Computed values

crystal & space group & system & theory & remark & result & experiment \\
\hline
intermetallic IrCo$_4$ & C2/m & -0.8% uniaxial strain along [100] & PBEsol & - & longest distance from Co to its first shell of neighbours 2.585 Å; mean transverse strain 0.172 % & - \\
Rb$_4$HgP$_2$ (rubidium mercury phosphide) & R$\bar{3}$m & - & PET-OMAD-S (machine-learned potential) & without LO-TO splitting & top optical phonon 326 cm⁻¹ & - \\
ordered Si$_{0.5}$Ge$_{0.5}$ & P$\bar{6}$m2 & - & PBEsol & - & volume 21.2 Å³ per atom & - \\
MoSn$_2$S$_3$Se$_3$ & R3 & - & TASK & - & calculated band gap 0.00 eV & - \\
Pb$_2$Zn$_2$SeTe$_3$ & P$\bar{4}$m2 & - & PET-OMAD-S (machine-learned potential) & - & energy of formation -0.25 eV per atom & - \\
CrFeH & Pmma & +0.75% biaxial strain in the (100) plane & r2SCAN & - & density of states within about 0.2 eV of the Fermi level 0.735 states/eV per atom; energy relative to the unstrained cell 1.592 meV/atom; mean in-plane stress, positive in tension 4.380 GPa & - \\
Zn$_2$GaAl$_3$O$_8$ (zinc gallium aluminum oxide) & Cm & on the lattice of Zn2InAl3O8 & SCAN & - & calculated band gap 2.63 eV & - \\
MgIn2Te4 & Ama2 & - & revTPSS & - & mean electron mass 0.13 electron masses & - \\
Al$_3$BNP$_3$ & Cm & - & mBEEF & - & mean electron mass 0.24 electron masses & - \\
ordered Zr$_{0.5}$Ti$_{0.5}$O$_2$ & P2$_1$ & - & r2SCAN & - & lattice constant a 4.876 Å; lattice constant b 4.977 Å; lattice constant c 5.130 Å; density 5.418 g/cm³; mean distance to the nearest neighbour 1.968 Å; β of the conventional cell 90.07 ° & Zr0.5Ti0.5O2 (orthorhombic, Pbcn): density = 5.15 g/cm³ (theoretical density from unit cell) \\
Ta2MoPt & P4/mmm & - & WC & - & density of states within about 0.2 eV of the Fermi level 0.850 states/eV per atom; mean Fermi velocity 4.060 10⁵ m/s & - \\
LaRhSiP & P4/nmm & - & PBEsol & - & energy of formation -1.21 eV per atom & - \\
Mn5S6 & P-31c & - & OFR2 & not the ground state & net moment 1.19 μB per atom & - \\
NbO (niobium oxide) & P4/nmm & - & PBEsol & - & density of states within about 0.2 eV of the Fermi level 0.706 states/eV per atom; mean Fermi velocity 3.492 10⁵ m/s & - \\
C$_2$Cl$_4$N$_3$P & Cmcm & +1.5% biaxial strain in the (010) plane & HSE06+D3 & - & calculated band gap 4.96 eV & - \\
intermetallic Ru$_6$Al$_5$Sn & Cmmm & - & AM05 & doubtful: it includes the strain energy of another functional's geometry & energy of formation -0.51 eV per atom & - \\
CuHg$_2$InS$_4$ (copper mercury indium sulfide) & Pmn2$_1$ & - & PBEsol & - & volume 23.0 Å³ per atom & - \\
SrCu$_2$O$_2$ (strontium copper oxide) & I4$_1$/amd & +3% biaxial strain in the (100) plane & r2SCAN & - & volume 15.1 Å³ per atom & - \\
Sr2ScTaO6 & P4/mmm & +1.5% uniaxial strain along [001] & PBE0 & - & calculated smallest direct gap 3.628 eV & - \\
Y2Sc3GaN6 & P4mm & at 5 GPa & PBEsol & - & volume 11.9 Å³ per atom & - \\
intermetallic TiMnFePt & Pmmm & - & AM05 & - & density of states within about 0.2 eV of the Fermi level 0.794 states/eV per atom; mean Fermi velocity 2.610 10⁵ m/s; spin polarisation near the Fermi level -25.73 %; largest spin moment on one atom 2.927 μB & - \\
intermetallic HfPd$_2$In & P4/mmm & +1.6% biaxial strain in the (001) plane, other dimensions held & PBEsol & - & lowest optical phonon at the zone centre (negative if imaginary) 78.25 cm⁻¹ & - \\
V$_3$NP & I4/mcm & - & mBEEF & - & calculated band gap 0.00 eV & V3NP (filled Re3B type, Cmcm): band gap = 0 eV (a metal, no gap) \\
intermetallic Au$_7$Ag$_2$ & P$\bar{3}$1m & - & MACE-MPA-0 (machine-learned potential) & - & bulk modulus 120 GPa & - \\
montroydite (HgO) & Pnma & - & r2SCAN+D3(BJ) & without LO-TO splitting & top optical phonon 580 cm⁻¹ & - \\
InB$_2$NAsP & Pm & - & SevenNet-0 (machine-learned potential) & - & shear modulus (Hill average) 34.46 GPa; Young's modulus (Hill average) 93.00 GPa; Poisson's ratio (Hill average) 0.349; longitudinal speed of sound in a polycrystal 5.448 km/s; transverse speed of sound in a polycrystal 2.621 km/s; elastic Debye temperature 362.8 K & - \\
Zr2N2Te & Immm & - & PBEsol & - & bulk modulus 117 GPa & - \\
Pb$_2$Te$_3$ (lead telluride) & P1 & - & r2SCAN & - & energy of formation -0.34 eV per atom & - \\
HfZr$_2$NiSi$_4$ (hafnium zirconium nickel silicide) & Pm & - & MACE-MPA-0 (machine-learned potential) & - & lowest optical phonon at the zone centre (negative if imaginary) 90.24 cm⁻¹ & - \\
Cd$_2$Hg$_2$SeTe$_3$ & P3m1 & - & MACE-MPA-0 (machine-learned potential) & - & shear modulus (Hill average) 12.18 GPa; Young's modulus (Hill average) 32.72 GPa; elastic constant C11 53.60 GPa; elastic constant C12 31.25 GPa; elastic constant C13 21.09 GPa; elastic constant C33 58.28 GPa & - \\
C$_6$H$_6$In$_2$F$_2$O$_4$ & P$\bar{1}$ & at 0.5 GPa & HSE06+D3 & - & calculated band gap 4.41 eV & - \\
intermetallic NiAu$_3$In & I4mm & -1% biaxial strain in the (100) plane & r2SCAN & - & density of states within about 0.2 eV of the Fermi level 0.501 states/eV per atom; energy relative to the unstrained cell -0.127 meV/atom; mean in-plane stress, positive in tension 0.091 GPa & - \\